Simulation summary

the gas-phase ion-pair formation e⁻ + Mg(SiMe3)Cl → Mg(SiMe3)⁺ + Cl⁻ + e⁻ by PBE0-D3(BJ)//ωB97X-D3(BJ) (remark: not checked against measurements) => 0 K thermochemical threshold energy 7.04 eV
p(2×2)-reconstructed Si(100) slab (initially adsorbate-free, tilted dimers) with HBr added at an areal density of 5.1 nm⁻², recoil ejection of SiHBr from the surface, kick along the outward normal to the group SiHBr as a whole, which has 2 Si-Si bonds to the surface and whose Si lies 2.12 Å below the highest atom, 1.18 nm² cell at 0 K, one trajectory after a recoil of 10.37 eV by r²SCAN molecular dynamics => SiHBr restoring force (t = 13.53 fs) 3.01 eV/Å, SiHBr restoring force (t = 26.5 fs) 3.61 eV/Å, SiHBr restoring force (t = 39.7 fs) 3.52 eV/Å, SiHBr restoring force (t = 57.3 fs) 2.87 eV/Å, SiHBr restoring force (t = 74.9 fs) 1.95 eV/Å, SiHBr restoring force (t = 96.9 fs) 0.96 eV/Å
niobium phosphide (space group I4₁md, #109), freestanding (112) thin film (t = 1.09 nm), 10 atomic layers, unlike faces with the top one Nb-terminated, with 3.4 N atoms/nm² adsorbed in an ordered layer on the top face, 300 K, current along [11-1] by PBEsol + non-self-consistent spin-orbit coupling on rescaled r²SCAN geometries (remark: not checked against measurements; functionals differ widely on its moments) => ballistic electrical conductance per unit width with a rigid -0.2 eV shift of the Fermi level 1.53 G₀/nm, ballistic electrical conductance per unit width with a rigid -0.1 eV shift of the Fermi level 2.00 G₀/nm, ballistic electrical conductance per unit width with a rigid +0.1 eV shift of the Fermi level 2.84 G₀/nm, ballistic electrical conductance per unit width with a rigid +0.2 eV shift of the Fermi level 3.10 G₀/nm
CH₃C(CH₃)NCHCH on Al-terminated NiAl(100) by r²SCAN+rVV10//rev-vdW-DF2 (remark: the same calculation in rev-vdW-DF2 missed its lab check) => formation energy relative to CH₄(g), NH₃(g) and H₂(g) 3.85 eV
interstitial O near the interfaces of the HfO₂/SiO₂ stack on Si(110), 4.0 Å into the amorphous HfO2 from interface 3, the second interface of SiO2 with HfO2, bonded to 2 Hf + 1 O at charge 0, bonded to 3 Hf at charge -2 by HISS (remark: one site in one model; shallow levels aren't counted; the defect moves or rebonds away from this site; its depth differs with its charge) => defect charge stable across the Si bandgap -2 e
h-boron nitride (space group P6₃/mmc, #194), Hᵢ–C(B), at the measured lattice, charge +1, spin 1/2, about C3v symmetry, nucleus: N with 1 C at 1.43 Å and 2 B at 1.47 Å, 2.03 Å from the atom with the most spin, mean of 3 alike by PBEsol on HSE06 geometries (remark: this charge is never the stable one) => isotropic hyperfine parameter A_iso of ¹⁴N 7.27 MHz, nitrogen-14 anisotropic hyperfine parameter (A∥ − a)/2 7.33 MHz, quadrupolar coupling constant C_Q for nitrogen-14 2.45 MHz, Voronoi spin population of the atom 0.136 electrons
zincblende zinc sulfide (space group F-43m, #216), Bi(Zn) by r²SCAN => Bader charge on Bi for defect charge state q = +1 1.32 e, Bader charge on Bi for defect charge state q = 0 0.94 e, Bader charge on Bi for defect charge state q = -1 0.57 e
reaction Ir(CH2CHCHCH2)(Cp)* → Ir(CH2CHCCH2)(Cp)* + H* on Ir(111) precovered with 5.6 NH per nm², 1.61 nm² cell by rev-vdW-DF2 (remark: this method missed its lab check on clean surfaces' barriers; the layer has a lower arrangement that the search missed; counts from the reactant's rearranged layer; the top may be too high, as its layer is in a higher form than the reactant's; the search may have missed a lower arrangement of the layer; any barrier to entering the layer is left out) => E_TS − E(gas-phase reactant) 0.20 eV
reaction SiH4* + F* → SiH3* + HF* on Ru/Si-terminated CsCl-type RuSi(110) precovered with 12.3 F per nm², 0.97 nm² cell by rev-vdW-DF2 (remark: this method missed its lab check on clean surfaces' barriers; the surface itself rearranges; the layer rearranges into a lower form than its reference; an adsorbed state may be short-lived; only a state on top of the layer, and a chemisorbed one may have been missed; it may split as it lands; the layer has a lower arrangement that the search missed; may include a further rebuilding of the surface) => ΔE‡ from the separately adsorbed reactants 1.35 eV
sinoite (disilicon dinitride oxide), gold interstitial migration, path: the lowest for long-range travel along one line, charge -1 by r²SCAN (remark: a rival form or path lies close; not checked against measurements) => migration barrier at a hydrostatic volumetric strain of -1.5% 0.623 eV, migration barrier at a hydrostatic volumetric strain of +1.5% 0.556 eV, hopping barrier for (001) biaxial strain of +2% 0.466 eV, migration energy at -1% strain under uniaxial stress along [100] 0.611 eV, migration energy at +1% strain under uniaxial stress along [100] 0.565 eV
amorphous oxide of In and Zn in the atomic ratio 1:5, O atom (neighbours Zn at 2.02 Å (which has 5 O), Zn at 2.05 Å (5 O), In at 2.20 Å (6 O), In at 2.26 Å (5 O)), defect-free, quenched sample 2, 1 eV broadening, energy scale calibrated to ZnO's measured peak by r²SCAN with a full core hole (remark: not checked against measurements; a learned potential made the glass) => O K-edge XAS peak cross-section (1st of 2 peaks) 0.97 Mb, O K-edge XANES peak height (absolute cross section, 2nd of 2 peaks) 0.81 Mb
homogeneous gas-phase protolytic reaction between SiH(CH₃)₃ and PH₃ producing CH₃Si(CH₃)₂PH₂ and H₂ by PBE0-D3(BJ)//ωB97X-D3(BJ) (remark: the same calculation in ωB97M-V missed its lab check on activation energies) => ΔH‡(298 K) relative to separated reactants on the singlet surface 224.7 kJ mol⁻¹
InAlP2 (P-4m2) with Cd on 3.12% of the Al sites (3.4×10²⁰ cm⁻³), ordered alloy, periodic array of neutral dopants, at the undoped r2SCAN lattice, no spin-orbit coupling by r²SCAN (remark: not checked against measurements) => E_C at 0.21 of ΓZ minus E_CBM (undoped host) 0.133 eV, Δ(E_valley − E_CBM) on doping for the conduction valley at fraction 0.21 from Γ toward Z -0.009 eV, energy of the conduction valley at R relative to the band edge in the undoped host 0.264 eV, doping-induced change in the R conduction-valley energy relative to the CBM -0.014 eV
gaseous Mo(CO)2, name: dicarbonylmolybdenum by CCSD(T)//ωB97X-D3(BJ) (remark: a ground state's spin is unsure) => adiabatic electron affinity 1.46 eV
polar Pca2₁ Hf₀.₅Zr₀.₅O₂ with cation-site fractions of 12.5% Al and 6.25% Mo, stress-free, one quasi-random Hf13Zr13Al4Mo2O64 cell, uniform polarization reversal with oxygen crossing the cation planes, through Pbcm by HSE06 on r²SCAN+rVV10 geometries => theoretical band gap (at the transition state) 2.25 eV
acid hydrolysis of the Si–O bond in the SiO₂ cluster model SiF₃-OSiH₃ by aqueous H₃O⁺, no further explicit waters, etchant at 1 mol/L, associative path by PBE0-D3(BJ)/SMD//B3LYP-D4 (remark: this method missed its lab check; with so few waters the separated reactants lie too high, so the etchant seems too reactive) => G(TS1) − G(separated reactants) for Si–O bond formation with H transfer at 25 °C 110.7 kJ mol⁻¹, relative Gibbs energy of the intermediate adduct (25 °C, separated reactants taken as zero) 70.5 kJ mol⁻¹, ΔG‡ of the second TS (Si–O scission with H transfer, 25 °C) measured from the separated reactants 109.9 kJ mol⁻¹, Gibbs free energy of the product complex relative to the separated reactants at 25 °C 47.8 kJ mol⁻¹
gas-phase oxidative addition Pt(acac)2 + CH3OH → PtH(CH3O)(acac)2, acac: acetylacetonate by r²SCAN-D4//ωB97X-D3(BJ) (remark: the same calculation in ωB97M-V missed its lab check on activation energies) => ΔH‡(298 K) relative to separated reactants on the singlet surface 161.1 kJ mol⁻¹
alpha-Al2O3 (space group R-3c), Ca on Al's site next to Zr on Al's site, charge 0 by r²SCAN (remark: such values missed their lab check, which had only other elements) => initial-state chemical shift of the Al 2p binding energy with respect to the defect-free host, averaged over 2 atoms located 2.9 Å from the center of the defect -0.10 eV, initial-state chemical shift of the Al 2p binding energy with respect to the defect-free host, averaged over 3 atoms located 3.0 Å from the center of the defect 0.07 eV
amorphous Ga-Zn oxide (Ga:Zn = 1:5), Zn atom (bonded to 4 O; 3.34 Å from the defect) at an O vacancy holding two H (charge 0; as two H on metals; the missing O was bonded to 1 Ga and 3 Zn; nearest metals Ga at 1.8 Å, Zn at 2.0 Å, Zn at 2.7 Å, Zn at 2.8 Å and Zn at 3.1 Å) by r²SCAN (remark: such values missed their lab check; a learned potential made the glass) => ⁶⁷Zn quadrupole coupling constant (C_Q) 14.1 MHz, electric field gradient asymmetry parameter 0.54
O_i near the a-Al₂O₃/a-InGa₃Zn₂O₈ interface, 5.4 Å into the amorphous Al2O3 from interface 1, bonded to 1 Al + 1 O at charge 0, bonded to 3 Al at charge -2 by HSE (remark: one site in one model; a metastable level; this method missed its lab check; includes rebonding) => vertical trap level E_T − E_V(a-InGa₃Zn₂O₈) for charge -1 → -2 3.74 eV, relaxation energy after the vertical transition from charge -1 to -2 2.46 eV, ΔQ = (Σ m_i ΔR_i²)^½ between charge states -1 and -2 10.0 amu^½ Å
Zr at the Ir/TiN coincidence phase boundary with (111) planes facing each other and Ti-terminated TiN, one solute atom per 1.02 nm², matched at 16:13 surface cells, rotated by 13.9°, TiN strained by 0.8% and 0.8% by r²SCAN (remark: this method missed its lab check; an idealized interface, with no sites tried inside the TiN; the conductor would break within itself first) => free-surface minus interface segregation energy per solute atom (Rice-Wang, negative = embrittling), with the solute on the TiN fracture surface 2.92 eV, change in interfacial work of separation ΔW_sep per area, solute on the TiN side after fracture 0.46 J/m²
the aqueous cleavage of the Mo-O bond of MoO2(OH)-OMoO2OH (a cluster model of MoO3) by oxalic acid, 3 further explicit waters, etchant at 1 mol/L, a path on which the metal first binds the new group by LC-ωPBE-D3(BJ)/SMD//B3LYP-D4 (remark: this method missed its lab check; no saddle was found, so a constrained structure stands in for it; includes the metal's uptake of water; the metal may hold too few waters; forms with a further bridge, which can be much lower, were left out) => relative free energy of TS2 at 25 °C (Mo-O bond formation, separated reactants taken as zero) 23.4 kJ mol⁻¹
c-indium oxide, Fᵢ–Zn(In), in its lowest form at each charge by DD-r²SCAN (remark: the supercell may bias an open shell's anisotropy; not checked against measurements) => lowest principal elastic dipole moment at charge -1 and E_F = E_v (positive sign: defect expands the lattice) 0.5 eV, intermediate principal double-force moment of the defect (elastic dipole, positive = expansive), charge -1, Fermi level at the top of the valence band 4.0 eV, highest principal component of the elastic dipole tensor, P_max (charge state -1, Fermi level at the valence band maximum, positive for expansion of the host) 8.9 eV
[Sb(H₂PO₄)(OH)₅]⁻ in aqueous solution, octahedral, singlet, ligand bound by 1 phosphoryl O, protonated at phosphoryl O ×2; ligand, in any protonation state: phosphate by B3LYP-D4/C-PCM with no outer waters => harmonic wavenumber of the highest-frequency mode 3769 cm^-1